DFT results

ZnSiAsP (space group I2_12_12_1) was studied in r²SCAN, where its slope of E_g(T) at 300 K from lattice expansion alone equals 0.01 meV/K, its thermal-expansion term of the zero-point band-gap renormalisation equals 8 meV and its thermal expansion (TE) correction to the static-lattice bandgap at 300 K equals 9 meV.